Calculated properties

r2SCAN+D3(BJ)-ATM predicts that C5H6N4O (No. 4) has a calculated direct band gap of 2.377 eV.